First-principles data

compound  space group  system  method  result
AgCd2InS4  Pmn21  (010) surface  DFT (r2SCAN)  surface energy 0.40 J/m²
BaPdGe  P213  -  DFT (r2SCAN)  phonon-limited resistivity at 300 K along the best direction in r2SCAN, with any correction for spin-orbit coupling 48.67 μΩ cm
tetragonal Ta2Bi2SrO9  -  (105) surface plane  DFT (r2SCAN)  surface energy 0.97 J/m²
AgMg2AlTe4  I-4  -  G₀W₀@r²SCAN (with r²SCAN's spin-orbit coupling added)  theoretical least direct gap by G0W0 with spin-orbit coupling 2.84 eV; theoretical excess of the least direct gap over the band gap by G0W0 with spin-orbit coupling 0.00 eV
GaTlTe2  No. 140  -  hybrid DFT (HSE06)  theoretical least direct gap 1.01 eV
ZnPo  No. 216  (100) surface plane  r²SCAN+rVV10  surface energy 0.43 J/m²
Cd3CaO4  No. 65  -  DD-RSH-CAM with spin-orbit coupling  theoretical excess of the least direct gap over the band gap by DD-RSH-CAM 0.00 eV
ZnAl2O4  R-3  (02-21) surface  DFT (r2SCAN)  surface energy 1.56 J/m²